DFT results

crystal & symmetry & case & functional & remark & result \\
\hline
Pb2NbSnO6 & P4mm & - & DFT-PBEsol & - & density of states within about 0.2 eV of the Fermi level 0.139 states/eV per atom \\
hexagonal InNbS$_4$ (indium niobium sulfide) & P-6m2 & - & MS2 & - & density of states within about 0.2 eV of the Fermi level 0.934 states/eV per atom \\
cubic Mn$_3$PdN (manganese palladium nitride) & Pm-3m & with the lattice vectors of Mn$_3$NiN & rSCAN & - & density of states within about 0.2 eV of the Fermi level 0.480 states/eV per atom; spin polarisation near the Fermi level 36.74 %; largest spin moment on one atom 2.992 μB \\
orthorhombic Sr$_2$RhO$_2$S$_2$ & Imm2 & - & DFT-PBE & - & density of states within about 0.2 eV of the Fermi level 0.450 states/eV per atom; spin polarisation near the Fermi level -54.26 %; largest spin moment on one atom 0.385 μB \\
cubic CoP (cobalt phosphide) & Fm-3m & - & DFT (r2SCAN) & - & density of states within about 0.2 eV of the Fermi level 0.764 states/eV per atom; mean Fermi velocity 5.040 10⁵ m/s; energy relative to the Pnma structure 558.4 meV/atom \\
rock-salt TiC & Fm-3m & at 9 gigapascals & DFT-PBE & - & density of states within about 0.2 eV of the Fermi level 0.146 states/eV per atom \\
tetragonal AgIn intermetallic & P4/mmm & with the lattice vectors of CuIn & DFT (LDA) & - & density of states within about 0.2 eV of the Fermi level 0.323 states/eV per atom; mean Fermi velocity 11.96 10⁵ m/s \\
β-NiMn & - & - & WC & - & density of states within about 0.2 eV of the Fermi level 0.759 states/eV per atom; spin polarisation near the Fermi level -66.25 %; largest spin moment on one atom 3.358 μB \\
orthorhombic Ta$_3$Nb$_2$N$_5$ (tantalum niobium nitride) & Amm2 & - & DFT (LDA) & - & density of states within about 0.2 eV of the Fermi level 0.079 states/eV per atom \\
AgPb3 & Pm-3m & on the lattice of AgSb3 & PBE+D3 & doubtful: the k-mesh, or the interpolation on it, may be too coarse & density of states within about 0.2 eV of the Fermi level 0.415 states/eV per atom; mean Fermi velocity 8.351 10⁵ m/s \\
orthorhombic TiPtSi$_2$ (titanium platinum silicide) & Pmn2$_1$ & - & LAK & - & density of states within about 0.2 eV of the Fermi level 0.312 states/eV per atom \\
Cu2Cd2N & P4/mmm & - & LDA (VWN) & - & density of states within about 0.2 eV of the Fermi level 0.357 states/eV per atom \\
SbNbP2Cl2 & P-6m2 & at 0.5 GPa & PBE+D3(BJ) & - & density of states within about 0.2 eV of the Fermi level 0.502 states/eV per atom \\
tetragonal HfTlAlBi$_2$ intermetallic & P-4m2 & - & DFT-PBE & - & density of states within about 0.2 eV of the Fermi level 0.731 states/eV per atom \\
trigonal PbGeSe$_3$ & P3m1 & (0001) plane strained biaxially by +3% & DFT-PBE & - & density of states within about 0.2 eV of the Fermi level 0.496 states/eV per atom \\
trigonal Nb$_2$VN$_3$ (niobium vanadium nitride) & P-3m1 & - & PW91 & - & density of states within about 0.2 eV of the Fermi level 0.608 states/eV per atom \\